First-principles data

adsorbed cyclo[CCHCHCHCHCH] on the Ru/Si-terminated CsCl-type RuSi(110) surface by optB88-vdW//rev-vdW-DF2 (remark: the same calculation in rev-vdW-DF2 missed its lab check) -> formation energy referenced to gas-phase CH4 and H2 6.17 eV
aqueous conversion of [Ba(H2PO4)(H2O)8]⁺ (tricapped trigonal prismatic, singlet, ligand bound by 1 phosphoryl O, protonated at phosphoryl O ×2) to [Ba(H2PO4)(H2O)7]⁺ (square antiprismatic, singlet, ligand bound by 1 phosphoryl O, protonated at phosphoryl O ×2), balanced by liquid water; ligand, in any protonation state: phosphate by LC-ωPBE-D3(BJ)/SMD//B3LYP-D4 with no outer waters (remark: not checked against measurements) -> standard Gibbs energy change at 25 °C -11.9 kJ/mol